Simulation summary

- α-cristobalite SiO2(101) with 4.9 F per nm², etch step (*O)SiF3 + H(g) → *O• + SiHF3(g) (H• breaking the last Si-O back bond, from the Si side; once the site has reacted with 2 HF), 1.63 nm² cell: RPBE//r2SCAN+rVV10 (remark: not checked against measurements) ΔE$_{ads}$ before reaction (negative if bound) 0.14 eV
- clean buckled-dimer Si(100)-p(2×2), reaction Ti(NMe2)4 → Ti(NMe2)3* + NMe2* (dissociative adsorption), surface cell area 1.18 nm²: RPBE//r2SCAN+rVV10 (remark: not checked against measurements) adsorption energy of the reactant before it reacts (negative values mean binding) -0.87 eV
- (0001) surface of β-Si$_{3}$N$_{4}$ covered by 6.0 OH and 6.0 NH per nm², reaction O-H* + ZnEt2 → O-ZnEt* + C2H6 (first ligand exchange), surface cell area 1.50 nm²: RPBE//r2SCAN+rVV10 (remark: not checked against measurements) adsorption energy of the reactant before it reacts (negative values mean binding) 0.49 eV, energy of reaction between isolated reactants and isolated products -0.99 eV, reaction energy for the lowest-energy site found, between separated reactants and separated products -0.87 eV, energy of reaction from isolated reactants to adsorbed products, before any product desorbs -0.82 eV, energy of desorption of the gaseous product -0.17 eV
- Ge(111) surface with each topmost Ge atom bonded to one H atom, etch step (*Ge)GeH(OH)2 + H2O(g) → *GeH + GeH(OH)3(g) (H2O breaking the last Ge-Ge back bond), 1.25 nm² supercell: r2SCAN+rVV10 (remark: not checked against measurements) ΔE$_{ads}$ prior to reaction (< 0 when bound) -0.47 eV, E(separated products) − E(separated reactants) 0.27 eV, ΔE$_{rxn}$ from isolated reactants to adsorbed products (before desorption) 0.05 eV, desorption energy E$_{des}$ of the volatile product 0.23 eV